Computed values

At the transition-state theory on rev-vdW-DF2//r2SCAN+rVV10 (no better than guessing on published processes) level, the initial uptake of tetrakis(ethylmethylamido)hafnium after the inhibitor 3-hexyne (100 Pa; a layer with a one-molecule gap in each cell wherever it stays) on bare Cu(111) vs. a-SiO2 (4.1 OH/nm²) (under 10 Pa of precursor) (remark: this method missed its lab check on sticking probabilities; first steps on ideal surfaces, not a film's selectivity; one patch of a glass that a learned potential made; the slab has a lower form; this approach missed its lab check on selectivity; uptake on Cu(111) is rough; uptake on SiO2 may be too high) shows a log10 of the uptake rate on Cu(111) over that on SiO2 (150 °C) of 0.0, a log10 of the uptake rate on Cu(111) over that on SiO2 (250 °C) of -11.1 and a log10 of the uptake rate on Cu(111) over that on SiO2 (350 °C) of -1.5.